{"compound": "Zr2HgAl", "space_group": "I4/mmm", "method": "RPA@r²SCAN", "energy relative to the P4/mmm structure [meV/atom]": 33.48}
{"compound": "Cd5Cu", "space_group": "Cmmm", "method": "r²SCAN", "energy relative to the P4/mmm structure [meV/atom]": 27.48}
{"compound": "LaYAl2", "space_group": "Amm2", "method": "RPA@r²SCAN", "remark": "doubtful: it includes the strain energy of another functional's geometry", "energy relative to the P4/mmm structure [meV/atom]": 15.99}
{"compound": "BaSrCo2O6", "space_group": "P-6m2", "method": "revTPSS", "remark": "doubtful: it includes the strain energy of another functional's geometry", "energy relative to the P4/mmm structure [meV/atom]": -147.8}
{"compound": "Pd5Cu3", "space_group": "P63/mcm", "method": "rev-vdW-DF2", "remark": "doubtful: it includes the strain energy of another functional's geometry", "energy relative to the P4/mmm structure [meV/atom]": 130.6}
{"compound": "RuCuZn2", "space_group": "Fm-3m", "method": "vdW-DF3-opt2", "remark": "doubtful: it includes the strain energy of another functional's geometry", "energy relative to the P4/mmm structure [meV/atom]": 84.67}
{"compound": "Ba2SnTiO6", "space_group": "P4/mmm", "system": "started as Pmm2", "method": "MACE-MPA-0 (machine-learned potential)", "energy relative to the P4/mmm structure [meV/atom]": 0.00}
{"compound": "CaPbSn2O6", "space_group": "Pmm2", "method": "r²SCAN+rVV10", "remark": "doubtful: it includes the strain energy of another functional's geometry", "energy relative to the P4/mmm structure [meV/atom]": -15.61}
{"compound": "Mo3Pt5", "space_group": "Cmmm", "method": "vdW-DF-cx", "remark": "doubtful: it includes the strain energy of another functional's geometry", "energy relative to the P4/mmm structure [meV/atom]": 108.5}
{"compound": "Sc5In3", "space_group": "P63/mcm", "method": "r²SCAN", "remark": "doubtful: it includes the strain energy of another functional's geometry", "energy relative to the P4/mmm structure [meV/atom]": -50.55}